Sr5Ta2Sb2O15 (space group P3m1, trigonal) was studied in LAK (remark: doubtful: it includes the strain energy of another functional's geometry), where its enthalpy of mixing ΔH_mix from the P-3m1 end members Sr5Ta4O15 and Sr5Sb4O15 equals -13.40 meV per atom.